PbPdF4 (I4/mcm): theory against experiment

Density. Measurements give 6.92 g/cm³ (KBrF4 type, X-ray). Calculations give 6.59 g/cm³ with DFT-PBE, 6.78 g/cm³ with PBE0, 6.9 g/cm³ with DFT (r2SCAN), 6.83 g/cm³ with optB86b-vdW, 7.02 g/cm³ with r2SCAN+rVV10 and 6.77 g/cm³ with hybrid DFT (HSE06).

Lattice constant c. Experiment gives 10.833 Å (KBrF4 type). Calculations give 10.78 Å with DFT (r2SCAN), 10.92 Å with DFT-PBE and 10.85 Å with hybrid DFT (HSE06).

Lattice constant a. Experiment gives 5.873 Å (KBrF4 type). Calculations give 5.938 Å with hybrid DFT (HSE06), 5.991 Å with DFT-PBE and 5.897 Å with DFT (r2SCAN).